{"formula": "clean Co(0001) surface", "case": "reaction Ru(EtCp)2 → C14H17Ru* + H* (by C-H scission; Ru(EtCp)2 = bis(ethylcyclopentadienyl)ruthenium) at a full inhibitor layer of bis(dimethylamino)dimethylsilane (bound by SiMe2(NMe2)2 → SiC6H17N2* + ½ H2; 0.7 per nm²), 1.47 nm² of surface per supercell", "xc": "rev-vdW-DF2//r2SCAN+rVV10", "remark": "not checked against measurements; no path to this product was searched; the inhibitors move aside, over an unknown barrier", "reaction energy from the separated reactants to the adsorbed products [eV]": -1.90}
{"formula": "non-crystalline Si3N4 with 4.3 surface NH2 and 4.3 surface NH per square nanometer", "case": "reaction [C4H11N]* + HfCl4 → [C4H11N]·HfCl4* at a full inhibitor layer of butylamine (bound by BuNH2 → C4H11N*; 1.7 per nm²), 1.16 nm² of surface per supercell", "xc": "r2SCAN+rVV10", "remark": "not checked against measurements; its edge-sharing tetrahedra may be unusually reactive; one patch of a glass that a learned potential made; the reference layer relaxed to a lower form; the separated products may be too high; the slab has a lower form", "overall reaction energy, separated reactants to separated products [eV]": 0.70}
{"formula": "pristine TiN(100)", "case": "reaction AlMe2(OiPr) → C5H12AlO* + H* (by C-H scission, with the H going to the surface's N; AlMe2(OiPr) = isopropoxodimethylaluminium), 1.16 nm² of surface per supercell", "xc": "r2SCAN+rVV10", "remark": "not checked against measurements", "reaction energy from the separated reactants to the adsorbed products [eV]": -1.63}
{"formula": "the reaction cyclo[CH(SiCl2)CHCHCHCH]* → (Cp)* + SiCl2* on Si-terminated CoSi2(111)", "xc": "optB88-vdW//rev-vdW-DF2", "remark": "not checked against measurements", "ΔrE for separately adsorbed species [eV]": 0.12}